DFT results

Compound; Symmetry; Theory; Remark; Mixing energy relative to ScN and InN in the Fm3̄m structure [meV atom⁻¹]
ScIn3N4; Pm-3m; PW91; doubtful: it includes the strain energy of another functional's geometry; 56.58
orthorhombic Sc₂InN₃; Immm, #71; GGA-PBEsol; -; 47.72
tetragonal ordered Sc₀.₅In₀.₅N; P4/mmm, #123; rev-vdW-DF2; doubtful: it includes the strain energy of another functional's geometry; 75.39